First-principles data

* stannite Cu$_2$HgGeTe$_4$ [I-42m], share: 30: HSE06 with 30% exact exchange HSE06 bandgap (30% HF exchange) 0.52 eV